DFT results

| Crystal | Space group | Functional | Remark | Result |
|---|---|---|---|---|
| triclinic ordered Hf₀.₇₅Ti₀.₂₅O₂ | P1̄ | DFT-r2SCAN | - | VBM shift per unit temperature at room temperature excluding lattice expansion 0.32 meV/K; zero-point shift ΔE_VBM without lattice expansion 267 meV; fixed-lattice ΔE_VBM(300 K) 317 meV |
| tetragonal CZTS | I4̄ | DFT-r2SCAN | - | conduction band edge slope dE_c/dT at room temperature with fixed lattice parameters -0.16 meV/K; fixed-lattice zero-point renormalisation of the conduction band edge -32 meV; conduction band edge shift at room temperature (fixed lattice) -64 meV |
| monoclinic AlLiP₂S₆ | C2/c | DFT-r2SCAN | - | conduction band edge slope dE_c/dT at room temperature with fixed lattice parameters -0.32 meV/K; fixed-lattice zero-point renormalisation of the conduction band edge -133 meV; conduction band edge shift at room temperature (fixed lattice) -183 meV |
| Li7TaO6 | R3 | DFT-r2SCAN | - | conduction band edge slope dE_c/dT at room temperature with fixed lattice parameters -0.31 meV/K; fixed-lattice zero-point renormalisation of the conduction band edge -497 meV; conduction band edge shift at room temperature (fixed lattice) -541 meV |
| geikielite (magnesium titanate) | - | DFT-r2SCAN | - | conduction band edge slope dE_c/dT at room temperature with fixed lattice parameters -0.29 meV/K; fixed-lattice zero-point renormalisation of the conduction band edge -427 meV; conduction band edge shift at room temperature (fixed lattice) -466 meV |
| tetragonal ordered Ge₀.₅Si₀.₅O₂ | I4̄ | DFT-r2SCAN | - | conduction band edge slope dE_c/dT at room temperature with fixed lattice parameters -0.54 meV/K; fixed-lattice zero-point renormalisation of the conduction band edge -248 meV; conduction band edge shift at room temperature (fixed lattice) -350 meV |
| monoclinic ordered Ga₀.₇₅Al₀.₂₅N | Cm | DFT-r2SCAN | - | VBM shift per unit temperature at room temperature excluding lattice expansion 0.16 meV/K; zero-point shift ΔE_VBM without lattice expansion 128 meV; fixed-lattice ΔE_VBM(300 K) 155 meV |
| orthorhombic N₂O₃Zr₃ | Cmcm | DFT-r2SCAN | - | conduction band edge slope dE_c/dT at room temperature with fixed lattice parameters -0.11 meV/K; fixed-lattice zero-point renormalisation of the conduction band edge -174 meV; conduction band edge shift at room temperature (fixed lattice) -188 meV |
| wurtzite-stannite Cu2HgGeS4 | Pmn21 | DFT-r2SCAN | - | conduction band edge slope dE_c/dT at room temperature with fixed lattice parameters -0.04 meV/K; fixed-lattice zero-point renormalisation of the conduction band edge -25 meV; conduction band edge shift at room temperature (fixed lattice) -28 meV |
| rhombohedral CdGaSbTe | R3m | DFT-r2SCAN | - | VBM shift per unit temperature at room temperature excluding lattice expansion 0.12 meV/K; zero-point shift ΔE_VBM without lattice expansion 15 meV; fixed-lattice ΔE_VBM(300 K) 43 meV |
| rhombohedral O₁₂WY₆ | R3̄ | DFT-r2SCAN | - | VBM shift per unit temperature at room temperature excluding lattice expansion 0.59 meV/K; zero-point shift ΔE_VBM without lattice expansion 355 meV; fixed-lattice ΔE_VBM(300 K) 460 meV |
| rhombohedral LiO₆Sr₃Ta | R3̄c | DFT-r2SCAN | - | conduction band edge slope dE_c/dT at room temperature with fixed lattice parameters -0.32 meV/K; fixed-lattice zero-point renormalisation of the conduction band edge -234 meV; conduction band edge shift at room temperature (fixed lattice) -284 meV |
| tetragonal AgAlTe₄Zn₂ | I4̄2m | DFT-r2SCAN | - | VBM shift per unit temperature at room temperature excluding lattice expansion 0.08 meV/K; zero-point shift ΔE_VBM without lattice expansion 18 meV; fixed-lattice ΔE_VBM(300 K) 34 meV |
| chalcopyrite CuInS2 | I-42d | DFT-r2SCAN | - | VBM shift per unit temperature at room temperature excluding lattice expansion -0.03 meV/K; zero-point shift ΔE_VBM without lattice expansion 14 meV; fixed-lattice ΔE_VBM(300 K) 4 meV |
| rhombohedral lithium niobite | R3m | DFT-r2SCAN | - | conduction band edge slope dE_c/dT at room temperature with fixed lattice parameters -0.43 meV/K; fixed-lattice zero-point renormalisation of the conduction band edge -214 meV; conduction band edge shift at room temperature (fixed lattice) -290 meV |
| tetragonal BaF₈PbSr₂ | I4/mmm | DFT-r2SCAN | - | VBM shift per unit temperature at room temperature excluding lattice expansion 1.16 meV/K; zero-point shift ΔE_VBM without lattice expansion 536 meV; fixed-lattice ΔE_VBM(300 K) 726 meV |
| orthorhombic ordered Sc₀.₅Al₀.₅N | Pmc2₁ | DFT-r2SCAN | - | conduction band edge slope dE_c/dT at room temperature with fixed lattice parameters -0.22 meV/K; fixed-lattice zero-point renormalisation of the conduction band edge -177 meV; conduction band edge shift at room temperature (fixed lattice) -216 meV |
| tetragonal ordered AlSb₀.₅As₀.₅ | P4̄m2 | DFT-r2SCAN | - | VBM shift per unit temperature at room temperature excluding lattice expansion 0.18 meV/K; zero-point shift ΔE_VBM without lattice expansion 30 meV; fixed-lattice ΔE_VBM(300 K) 69 meV |
| wolframite-type GaTaO4 | P2/c | DFT-r2SCAN | - | conduction band edge slope dE_c/dT at room temperature with fixed lattice parameters -0.18 meV/K; fixed-lattice zero-point renormalisation of the conduction band edge -200 meV; conduction band edge shift at room temperature (fixed lattice) -226 meV |
| rhombohedral MoO₁₂Y₆ | R3̄ | DFT-r2SCAN | - | conduction band edge slope dE_c/dT at room temperature with fixed lattice parameters -0.40 meV/K; fixed-lattice zero-point renormalisation of the conduction band edge -516 meV; conduction band edge shift at room temperature (fixed lattice) -590 meV |
| tetragonal BaCu₂O₂ | I4₁/amd | DFT-r2SCAN | - | VBM shift per unit temperature at room temperature excluding lattice expansion 0.23 meV/K; zero-point shift ΔE_VBM without lattice expansion 78 meV; fixed-lattice ΔE_VBM(300 K) 128 meV |
| HfO2 | Pca21 | DFT-r2SCAN | - | conduction band edge slope dE_c/dT at room temperature with fixed lattice parameters -0.32 meV/K; fixed-lattice zero-point renormalisation of the conduction band edge -255 meV; conduction band edge shift at room temperature (fixed lattice) -306 meV |
| Hf(AsO4)F | C2/m | DFT-r2SCAN | - | conduction band edge slope dE_c/dT at room temperature with fixed lattice parameters -0.81 meV/K; fixed-lattice zero-point renormalisation of the conduction band edge -469 meV; conduction band edge shift at room temperature (fixed lattice) -605 meV |
| trigonal Ba₃SeTe₂ | P3̄m1 | DFT-r2SCAN | - | VBM shift per unit temperature at room temperature excluding lattice expansion 0.30 meV/K; zero-point shift ΔE_VBM without lattice expansion 49 meV; fixed-lattice ΔE_VBM(300 K) 118 meV |
| cubic ordered CdTe₀.₇₅Se₀.₂₅ | P4̄3m | DFT-r2SCAN | - | conduction band edge slope dE_c/dT at room temperature with fixed lattice parameters -0.10 meV/K; fixed-lattice zero-point renormalisation of the conduction band edge -14 meV; conduction band edge shift at room temperature (fixed lattice) -41 meV |
| monoclinic zirconium trisulfide | P2₁/m | DFT-r2SCAN | - | VBM shift per unit temperature at room temperature excluding lattice expansion 0.27 meV/K; zero-point shift ΔE_VBM without lattice expansion 62 meV; fixed-lattice ΔE_VBM(300 K) 110 meV |
| zinc-blende GaSb | F-43m | DFT-r2SCAN | - | VBM shift per unit temperature at room temperature excluding lattice expansion 0.12 meV/K; zero-point shift ΔE_VBM without lattice expansion 13 meV; fixed-lattice ΔE_VBM(300 K) 42 meV |
| PtS | P42/mmc | DFT-r2SCAN | - | VBM shift per unit temperature at room temperature excluding lattice expansion 0.03 meV/K; zero-point shift ΔE_VBM without lattice expansion 7 meV; fixed-lattice ΔE_VBM(300 K) 14 meV |
| orthorhombic Mg₃MoN₄ | Pmn2₁ | DFT-r2SCAN | - | conduction band edge slope dE_c/dT at room temperature with fixed lattice parameters -0.24 meV/K; fixed-lattice zero-point renormalisation of the conduction band edge -230 meV; conduction band edge shift at room temperature (fixed lattice) -269 meV |
| elpasolite Cs₂F₆NaSc | Fm3̄m | DFT-r2SCAN | The zero-point shift is larger than 1.5 eV, far beyond any that we have tested, so it's doubtful | conduction band edge slope dE_c/dT at room temperature with fixed lattice parameters -1.73 meV/K; fixed-lattice zero-point renormalisation of the conduction band edge -851 meV; conduction band edge shift at room temperature (fixed lattice) -1131 meV |
| tetragonal BeCu₂S₄Si | I4̄2m | DFT-r2SCAN | - | conduction band edge slope dE_c/dT at room temperature with fixed lattice parameters -0.16 meV/K; fixed-lattice zero-point renormalisation of the conduction band edge -72 meV; conduction band edge shift at room temperature (fixed lattice) -93 meV |
| rhombohedral BaTiO3 | R3m | DFT-r2SCAN | - | VBM shift per unit temperature at room temperature excluding lattice expansion 0.26 meV/K; zero-point shift ΔE_VBM without lattice expansion 236 meV; fixed-lattice ΔE_VBM(300 K) 276 meV |